Task: estimate the HSE06@PBE result for trigonal ordered Cs0.5Rb0.5Cl (10-10) (space group P-3m1, no. 164) (4.0 Å film).
Answer: computed smallest direct gap 5.691 eV